Crystal & Case & Method & Remark & Result \\
\hline
SiBr$_{3}$ on the Si-terminated (111) surface of C54-phase TiSi$_{2}$ & - & rev-vdW-DF2 & this method missed its lab check & E$_{form}$ (ref. HBr(g), SiH$_{4}$(g), H$_{2}$(g)) -3.37 eV \\
ScI adsorbed on Al/Sc-terminated Al3Sc(111) precovered with 13.8 Al per nm² & 1.16 nm² cell & r2SCAN+rVV10//rev-vdW-DF2 & the same calculation in rev-vdW-DF2 missed its lab check on clean surfaces & formation energy relative to Sc(s), HI(g) and H$_{2}$(g) -1.94 eV; weakening of adsorption relative to the clean surface (positive if weaker) 0.61 eV \\
CNC(CH2)NC adsorbate on Rh(111) & - & rev-vdW-DF2 & this method missed its lab check & E$_{form}$ (ref. CH$_{4}$(g), NH$_{3}$(g), H$_{2}$(g)) 5.91 eV \\
an O vacancy near the interface of amorphous Al2O3 on amorphous SiO2 & 5.9 Å into the amorphous SiO2 from interface 1, at a site bonded to 2 Si, Fermi level at the VBM of amorphous Al2O3, against O2 molecules & r²SCAN & one site in one model; not converged with the cell's size; not checked against measurements & E$_{f}$ (q = +2) 3.37 eV; E$_{f}$ (q = +1) 4.84 eV; E$_{f}$ (q = -1) 11.08 eV; E$_{f}$ (q = -2) 16.19 eV \\
Ir(111) with adsorbed IrH(PF$_{3}$) & - & rev-vdW-DF2 & this method missed its lab check; some starts fell apart, so it may be short-lived & formation energy w.r.t. Ir(s) + HF(g) + PH$_{3}$(g) + H$_{2}$(g) -2.13 eV \\
W(110) with adsorbed CH$_{3}$CO & - & optB88-vdW//rev-vdW-DF2 & the same calculation in rev-vdW-DF2 missed its lab check & E$_{form}$ (ref. CH$_{4}$(g), H$_{2}$O(g), H$_{2}$(g)) 0.37 eV \\
Ti(C$_{6}$H$_{6}$) on the N/Ti-terminated (100) surface of TiN & - & optB88-vdW//rev-vdW-DF2 & the same calculation in rev-vdW-DF2 missed its lab check & formation energy relative to Ti(s), CH$_{4}$(g) and H$_{2}$(g) 5.98 eV \\
NH2 adsorbed on Mo(321) & - & rev-vdW-DF2 & this method missed its lab check & E$_{f}$ (vs. NH$_{3}$(g), H$_{2}$(g)) -1.72 eV \\
one absorbed water molecule (undissociated or split into a hydroxyl pair) in an amorphous oxide with cation ratio In:Ga:Zn = 1:3:2 & at a site beside a void where it rests at charge 0 as two hydroxyls, with O bonded to Zn at 2.03 Å, Zn at 2.07 Å, In at 2.17 Å, and O bonded to Zn at 1.98 Å, Ga at 2.03 Å, Fermi level at the conduction band minimum, against water vapour & HSE & a learned potential made the glass; not checked against measurements, and a related check on crystals missed; without dispersion; one site in one model; includes a lasting rearrangement of the glass & E$_{f}$ (q = 0) -0.82 eV \\
Ru(cyclo[C(CH2CH3)CCHCHCH])(dmpd) adsorbed on Ru(10-15) & dmpd: 2,4-dimethylpentadienyl & RPBE//rev-vdW-DF2 & the same calculation in rev-vdW-DF2 missed its lab check & formation energy relative to Ru(s), CH$_{4}$(g) and H$_{2}$(g) 14.33 eV \\
V_O near the interfaces of a Hf$_{0.5}$Zr$_{0.5}$O$_{2}$/SiO$_{2}$ bilayer on Si(001) & 1.7 Å into the amorphous SiO2 from interface 3, the second interface of SiO2 with Hf0.5Zr0.5O2, at a site bonded to 2 Si, Fermi level at the VBM of Si, against O2 molecules & HISS & one site in one model; not checked against measurements & E$_{f}$ (q = +1) 6.87 eV; E$_{f}$ (q = 0) 6.21 eV \\
N on O's site in amorphous InGaZnO4 & at an O site originally bonded to Ga at 1.85 Å, Zn at 2.05 Å, In at 2.16 Å, In at 2.55 Å, Fermi level at the conduction band minimum, against ½N2 and ½O2 & r²SCAN & a learned potential made the glass; not checked against measurements, and a related check on crystals missed; a single hole may be bound too weakly; one site in one model & E$_{f}$ (q = 0) 4.59 eV \\